As measured, unstrained Y2O3 (Ia-3) has a band gap of 5.6 eV (approximate value). At the BEEF-vdW level, hexagonal yttrium sesquioxide (space group P-3m1) (+0.75% uniaxial strain along [1-100]) shows a calculated minimum direct energy gap of 4.538 eV.
At the PET-MAD-S 1.6 (machine-learned potential) level, NaLiAu2Pb2Te4 (space group P2) shows a modulus of rigidity (Hill average) of 7.86 GPa, a Hill-averaged Young's modulus of 21.46 GPa, a highest Gamma-point phonon wavenumber of the calculated cell of 200.3 cm^-1, a Hill-averaged Poisson ratio of 0.365, a polycrystalline longitudinal sound velocity of 2.259 km/s and a transverse sound velocity vt of the polycrystalline aggregate of 1.043 km/s.
According to HSE06, Mg3Ca (space group P63/mmc) has a DOS within ~0.2 eV of EF of 0.505 states/eV per atom.
At the r²SCAN+rVV10 level, In2Ga4AlN7 (space group Imm2) shows a conduction-band effective mass of 0.16 m0.
At the rVV10 level, BaSr2I6 (space group R-3m) shows a conduction-band effective mass of 0.84 m0.
At the r2SCAN level, MoTiSiGe3 (space group C2) (-1.5% biaxial strain in the (010) plane) shows a longest Si bond length in the first coordination shell of 3.336 angstrom and an ε⊥ (normal to the (010) plane) of 1.577 %.
At the r2SCAN level, MgZn3Se3Te (space group P3m1) (+1% biaxial strain in the (11-20) plane, other dimensions held) (remark: without LO-TO splitting) shows a highest phonon wavenumber at q = 0 (without LO–TO splitting) of 297 cm^-1.
According to PBEsol, CdZnSeTe (space group P3m1) (-4.5% biaxial strain in the (0001) plane, other dimensions held) has a strain-induced change in total energy of 43.10 meV per atom and an average in-plane normal stress (+ tensile, − compressive) of -6.032 GPa.
At the r²SCAN+D4 level, MgCdZn2O4 (space group P-42m) shows a calculated minimum direct energy gap of 1.300 eV.
According to PBEsol, CdS (cadmium monosulfide) (space group P63mc) has a lowest Γ-point phonon frequency excluding acoustic modes (imaginary reported as negative) of 10.74 cm^-1.
According to vdW-DF, Hf2ZrTiS8 (space group Pm) has a reciprocal of the direction-averaged inverse hole effective mass of 0.361 m0.
According to r2SCAN, SrIrRhB2 (space group I-4m2) (remark: without LO-TO splitting) has a highest phonon wavenumber at q = 0 (without LO–TO splitting) of 563 cm^-1.